We ran B3LYP-D3(BJ) saddle energies with OrbMol vibrations in Eyring rates on HF with formic acid, 250 °C, 3000 Pa (remark: the pressure is the additive's, beside 1,000 Pa of HF) and found that its additive-assisted fraction of nitride ER is 0.95, its base-10 logarithm of the etch rate of the nitride in nm/min is -1.61 and its log10 of the selectivity toward nitride is 4.06.